Simulation summary

HSE06 at r2SCAN's lattice run on quartz (silicon(IV) oxide) in P3221, No. 154, complex of a native O interstitial and a native O interstitial (O_i–O_i), charge 0, C1 symmetry, local vibrational mode: the only one, mainly a stretch of O-O (remark: its lab check passed, but had no case like this) finished: harmonic wavenumber = 1748 cm-1
r2SCAN+rVV10 run on OH-terminated amorphous Al2O3 (7.2 OH nm⁻²), gain peak (mostly the symmetric C-H stretch of CH3 bonded to Si) in the infrared difference spectrum (after less before, reacting groups only, field normal to the surface, 20 cm-1 line width) of the step O-H* + SiMe3(NMe2) → O-SiMe3* + HNMe2, lateral cell size 1.1 nm² (remark: such values missed their lab check in r2SCAN+rVV10; one small patch, and a learned potential made the glass; the product may have lower forms) finished: harmonic wavenumber = 3007 cm-1
HSE06 at r2SCAN's lattice run on elemental silicon, O substitutional (O_Si), charge 0, C2v symmetry, local vibrational mode: the 2nd highest of 2, mostly of atoms other than the defect's O finished: harmonic wavenumber (64-site cell, one k-point) = 552 cm-1
RPBE at r2SCAN's lattice run on m-hafnium dioxide, complex of C replacing O and In replacing Hf (C_O–In_Hf), charge +3, at a 3-fold site of O, C1 symmetry, local vibrational mode: the highest of 3 (remark: its lab check passed, but had no case like this; the structure may be metastable in r2SCAN) finished: harmonic wavenumber = 1008 cm-1
rev-vdW-DF2 run on β-Si3N4(0001) with 6.0 F and 6.0 NH per nm², band of the bend of NH bonded to two Si (mixed with the antisymmetric Si-N stretch of NH bonded to two Si; 9 modes per cell), lateral cell size 1.5 nm² (remark: such values missed their lab check in r2SCAN+rVV10) finished: harmonic wavenumber (intensity-weighted mean) = 1155 cm-1
GGA-PBEsol run on clean GaN(0001)-2×2 with Ga adatoms, band of the symmetric stretch of H bonded to two Ga (mixed with the antisymmetric stretch of H bonded to two Ga; one mode per cell) at the reacting site after the step H2O(g) → OH* + H* (at an adatom and the nearest rest atom (bare Ga and bare Ga)), lateral cell size 1.0 nm² (remark: the product may have lower forms) finished: harmonic wavenumber = 1023 cm-1
GGA-PBEsol run on OH-terminated 4H-SiC(0001) (one OH per surface Si atom), band of the torsion of OH bonded to Si (mixed with the motion of the slab's own bonds; 7 modes per cell), lateral cell size 1.0 nm² (remark: an idealized termination; less sure, as it couples to atoms that were held) finished: harmonic wavenumber (intensity-weighted mean) = 555 cm-1
r²SCAN run on diamond-cubic Ge in Fd-3m, N on Ge's site next to Sb on Ge's site, at the measured lattice, charge 0, C3v symmetry, local vibrational mode: the only one, 2-fold degenerate finished: harmonic wavenumber = 565 cm-1, harmonic wavenumber (64-site cell, one k-point) = 583 cm-1, harmonic wavenumber (¹⁵N in place of ¹⁴N at the defect's N) = 547 cm-1